First-principles data

Calculations on the (10-10) surface of LaAgF4 (P-6) with r²SCAN (remark: may be polar) yield a surface energy per unit area of 0.79 J/m2.